First-principles data

HISS gives Ta substituting for In (7-fold site) in Pd3In7 (space group Im-3m) (1 in 28) a density of states N(E) averaged over approximately E_F ± 0.4 eV of 0.224 states/eV per atom.
DFT (LDA) predicts that Nb substituting for Ta (next to 8 Co and 4 Ru) in Ta2Ru3Co3 (space group P-4m2) (1 in 8) has a density of states N(E) averaged over approximately E_F ± 0.4 eV of 1.133 states/eV per atom.
DFT (LDA) gives Hf3Nb3B4 (space group Amm2) a density of states N(E) averaged over approximately E_F ± 0.4 eV of 0.622 states/eV per atom.
DFT-PBEsol gives In2PSb (space group Amm2) a density of states N(E) averaged over approximately E_F ± 0.4 eV of 0.404 states/eV per atom.